r2SCAN+rVV10 gives TaMnRh6 [P4/mmm] a D(E) averaged from about 0.4 eV below to about 0.4 eV above EF of 0.876 states/eV per atom, a spin polarisation near the Fermi level of 14.57 % and a highest spin moment of any atom of 3.899 μB.
HSE06 hybrid DFT predicts that Mo4Cr [I4/m] has a D(E) averaged from about 0.4 eV below to about 0.4 eV above EF of 0.482 states/eV per atom.
DFT (PBEsol) gives a Ni dopant on a Ru site (Ni_{Ru}) in Ru2B3 [P6_3/mmc] (on 1 of 16 sublattice sites) a D(E) averaged from about 0.4 eV below to about 0.4 eV above EF of 0.235 states/eV per atom.
HSE06 hybrid DFT gives a Pd dopant on a Pt site (Pd_{Pt}) (next to 6 Al and 3 Zr) in ZrPtAl [P-62c] (on 1 of 12 sublattice sites) a D(E) averaged from about 0.4 eV below to about 0.4 eV above EF of 0.299 states/eV per atom.